Calculated properties

rev-vdW-DF2 gives Al3Fe (Pm-3m, #221) (remark: doubtful) a density of electronic states g(E) within roughly 0.2 eV on either side of the Fermi level of 0.722 states/eV per atom and a Fermi velocity averaged over the Fermi surface of 3.773 10⁵ m/s.
GGA-PBE predicts that SbGa3Al2N6 (Cm, #8) has a calculated density of 5.263 g/cc, an average distance from each atom to its closest neighbor of 1.951 angstrom, a lattice constant a of 11.96 angstrom, a b-axis lattice constant of 3.208 angstrom, a unit-cell parameter c of 8.044 angstrom and a cell angle beta (conventional cell) of 106.5 °.
HSEsol predicts that InB2N3 (Fmm2, #42) has a calculated direct gap E_g,dir of 4.149 eV.
GGA-PBEsol predicts that AlGaPAs (P-4m2, #115) has a calculated bandgap of 1.1 eV.